First-principles data

triclinic La4LuSc3O12 (P-1); r²SCAN; mean electron mass: 1.44 m_e